Simulation summary

Within PET-OMat-S (machine-learned potential), a neutral vacant Sb site (Va_{Sb}) (next to 1 Al and 3 In) in ordered In₀.₇₅Al₀.₂₅Sb (space group #5) (48-atom supercell, elemental reference states) is found to have an E_f of 2.16 eV.